Calculated properties

Task: estimate the optB88-vdW//r2SCAN+rVV10 result for the reaction [S]* + Mo(NtBu)2(NMe2)2 → NMe2* + [S]Mo(NtBu)2(NMe2)* (Mo(NtBu)2(NMe2)2 = bis(tert-butylimido)bis(dimethylamido)molybdenum) at a full inhibitor layer of butanethiol (bound by BuSH → C4H9* + S* + ½ H2; 2.7 per nm²) on bare tungsten(110) (in-plane cell area 1.48 nm²) (remark: not checked against measurements).
Answer: reaction energy with the products still adsorbed, referenced to the separated reactants 0.10 eV